Q: What does r2SCAN+U give for LiAlVO4 (Imma)?
A: The average volume per atom is 9.6 Å3/atom.

Task: estimate the r2SCAN meta-GGA result for MnCrSbO6 (P-421m) (remark: the magnetic order is undecided).
Answer: magnetic moment per atom 0.00 μB per atom

Task: estimate the DFT (PBE) result for monoclinic K$_5$Co$_2$S$_6$ (C2/m).
Answer: average volume per atom 29.6 Å3/atom

Task: estimate the r2SCAN+rVV10 result for tetragonal Li$_5$AuBi$_2$ (I$\bar{4}$2d).
Answer: shear modulus 18 GPa and elastic modulus 45 GPa

Task: estimate the HSEsol result for orthorhombic SrAg$_2$SnSe$_4$ (Ama2).
Answer: calculated band-gap energy 1.40 eV

Task: estimate the r2SCAN meta-GGA result for tetragonal LaAu$_5$O$_8$ (I$\bar{4}$).
Answer: calculated band-gap energy 0.87 eV

Q: What does r2SCAN meta-GGA give for monoclinic Co$_2$BeSi (P2$_1$)?
A: The density is 6.53 g/cm³, the energy above the convex hull of competing phases is 186 meV per atom, the cohesive energy E$_c$ is 4.79 eV per atom and the total density of states (TDOS) at E$_F$ is 0.64 per eV per atom.

Q: What does PBE0 give for tetragonal K$_2$LiScSb$_2$ (P$\bar{4}$m2)?
A: The calculated band-gap energy is 2.51 eV.